{"formula": "Ga2O3 in the amorphous state", "case": "Ga atom (bonded to 4 O; 2.96 Å from the defect) at interstitial H (charge +1; as a hydroxyl; nearest metals Ga at 2.4 Å, Ga at 2.5 Å, Ga at 2.7 Å, Ga at 3.0 Å and Ga at 3.5 Å)", "xc": "LAK on r2SCAN geometries", "remark": "such values missed their lab check; a learned potential made the glass; includes a lasting rearrangement of the glass; the sign means little, as η is near 1", "quadrupole coupling C_Q of ⁷¹Ga [MHz]": 18.7}